Computed values

Compound & Symmetry & Functional & Bulk modulus B [GPa] \\
\hline
MgAlInSe4 & Imma & PET-OMAD-S (machine-learned potential) & 60 \\
LaO4Ta & P2/c & DFT-PBEsol & 148 \\
CuSe2Y & Pnma & DFT-PBEsol & 62 \\
Al3NiTi2 & R-3m & PET-OMat-S (machine-learned potential) & 127 \\